Calculations on RuWO5 (Amm2) with PET-MAD-S 1.6 (machine-learned potential) yield a lowest Γ-point phonon frequency excluding acoustic modes (imaginary reported as negative) of 75.14 cm^-1.

Calculations on Li2LaGaO4 (I-42m, no. 121) (with the lattice vectors of Li2LaAlO4) with GAM yield a lowest Γ-point phonon frequency excluding acoustic modes (imaginary reported as negative) of 146.1 cm^-1, an average high-frequency dielectric constant of 3.948, a polarization-averaged long-wavelength refractive index of 1.987 and a birefringence n_∥ − n_⊥ relative to the optic axis of -0.001.

Calculations on PtCuGa2 (I-4m2) with hybrid DFT (HSE06) yield a lowest Γ-point phonon frequency excluding acoustic modes (imaginary reported as negative) of 98.78 cm^-1.

Calculations on IrPTe (Pmn21) with PET-OMat-S+D3(BJ) (machine-learned potential) yield a lowest Γ-point phonon frequency excluding acoustic modes (imaginary reported as negative) of 102.8 cm^-1, a lattice thermal conductivity (κ_xx + κ_yy + κ_zz)/3 at 300 K of 42.38 W/(m·K) and an isotropic average of the lattice thermal conductivity tensor at 300 K in the absence of isotopic disorder of 44.95 W/(m·K).

Calculations on 4H-Ag (P6_3/mmc, no. 194) (uniaxial [11-20] strain of +2.4%, laterally clamped) with EAM (force field) yield a lowest Γ-point phonon frequency excluding acoustic modes (imaginary reported as negative) of 48.91 cm^-1.

With hybrid DFT (HSE06), we obtain for AlB2-type ZrB2 (under +4.5% shear between [0001] and [1-100]) a lowest Γ-point phonon frequency excluding acoustic modes (imaginary reported as negative) of 429.6 cm^-1.

With DFT (PBEsol), we obtain for NbV2C (Cmcm, no. 63) a lowest Γ-point phonon frequency excluding acoustic modes (imaginary reported as negative) of 176.5 cm^-1, a λ of 0.261 and a mean free path of electrons at 300 K of 7.927 nm.

With DFT (r2SCAN), we obtain for ordered Zn0.5Hg0.5Se (P3m1, no. 156) (with the lattice vectors of CdHgSe2) a lowest Γ-point phonon frequency excluding acoustic modes (imaginary reported as negative) of 23.26 cm^-1.